formula  symmetry  theory  shear modulus [GPa]  elastic modulus [GPa]
CoNiSi  Pmc2_1, #26  r2SCAN  99  258
Ba3Ir2O9  R-3c  r2SCAN  32  85
Cu9Ta8O24  C2/m, #12  r2SCAN  33  87
Ir19Al14Si28  I4/mmm, #139  r2SCAN  79  209
Zn6As3Br2Cl  Pbam, #55  r2SCAN+rVV10  19  48
NaBe4P3  Cmcm, #63  r2SCAN  53  131
RaHfS3  I4/mcm, #140  r2SCAN+rVV10  37  97
BaIr3O6  Cmcm, #63  r2SCAN  46  121
Ca5Bi3  P6_3/mcm, #193  r2SCAN+rVV10  26  64
Fe6Ga2B  P-62m  r2SCAN  79  204
ThZr2Te  P42/n  r2SCAN  34  90
Rb3AlO3  P-1, #2  r2SCAN  13  36